Computed values

Task: estimate the PET-OMAD-S (machine-learned potential) result for a sheet of GeSe (+4.8% uniaxial strain along a shortest lattice vector, other dimensions held) (remark: without LO-TO splitting).
Answer: highest zone-center phonon frequency 239 cm⁻¹